{"compound": "tetragonal Gd1 Ni1 Pb2", "space_group": "P4/nmm", "system": "on the lattice of GdNiSb2", "method": "r2SCAN", "calculated energy band gap [eV]": 0.0}